{"formula": "cesium cadmium antimonide CsCdSb", "sg": "P4/nmm", "xc": "WC", "E_f [eV/atom]": -0.4}
{"formula": "lead zirconium titanium oxide Pb₂ZrTiO₆", "sg": "P4/mmm", "xc": "MACE-MPA-0+D3(BJ) (machine-learned potential)", "cell volume per atom [Å³/atom]": 14}
{"formula": "Ge₂SnSiO₈", "sg": "Pm", "case": "biaxial ε_∥ = -0.5%, (001) plane", "xc": "rigid-ion Morse (force field)", "energy difference ΔE with respect to the unstrained lattice [meV atom⁻¹]": 0.716, "average in-plane normal stress (+ tensile, − compressive) [GPa]": -2.325}
{"formula": "Sb₂S₃", "sg": "R3̄m", "case": "ε_biax = +1.5% in the (0001) plane, all other strains zero", "xc": "PW91", "theoretical E_g (direct) [eV]": 0.247, "lab value": "unstrained Sb2S3 (Pnma): smallest direct gap = 1.72 eV (single crystal, optical absorption)"}